When the etch step (*O)SiF3 + HF(g) + H2O(g) → *OH + H2O(g) + SiF4(g) (HF breaking the last Si-O back bond, with H2O as the proton's relay; once the site has reacted with 1 HF) on amorphous SiO2 with 4.1 F per nm² (at the Si that starts bonded to F at 1.56, F at 1.57, F at 1.57 and O at 1.61 Å, whose 1.61 Å bond breaks, 1.45 nm² cell) is calculated with transition-state theory on rev-vdW-DF2//r²SCAN+rVV10 (remark: r2SCAN+rVV10 missed its lab check on barriers; one patch of a glass that a learned potential made; one site of one small amorphous model; the products lie above the transition state; the saddle may be that of another motion; the surface is metastable, as it has a lower form), the log10(k/s⁻¹) for barrier crossing from the adsorbed state at 25 °C is 3.4, the log10(k/s⁻¹) for barrier crossing from the adsorbed state at 250 °C is 6.8 and the log10(k/s⁻¹) for barrier crossing from the adsorbed state at 600 °C is 8.5.